DFT results

Formula  Space group  System  Functional  Remark  Migration barrier for diffusion in three dimensions (without zero-point energy) [eV]  Migration barrier for diffusion in three dimensions (with zero-point energy) [eV]
WSi2  I4/mmm  P migration by the interstitial mechanism, on the way P takes a site of Si and pushes that atom out  r2SCAN meta-GGA  not checked against measurements; reaching this path from the most stable site may cost more  1.49  1.48